Computed values

## Y3CrAl3Si2 (space group P-62m)
r²SCAN results
Al–Si nearest-neighbor distance: 2.68 Å
Cr–Al nearest-neighbor distance: 2.71 Å
Y–Cr nearest-neighbor distance: 2.88 Å

## RbYSe2O8 (space group P-3m1)
r²SCAN results
Se–O nearest-neighbor distance: 1.61 Å
Y–O nearest-neighbor distance: 2.23 Å
Rb–O nearest-neighbor distance: 3.14 Å

## IrOF2 (space group Pca21)
r2SCAN+rVV10 results
Ir–F nearest-neighbor distance: 1.87 Å
Ir–O nearest-neighbor distance: 1.94 Å

## Rb2RaO2 (space group P21/c)
r2SCAN+rVV10 results
Ra–O nearest-neighbor distance: 2.53 Å
Rb–O nearest-neighbor distance: 2.76 Å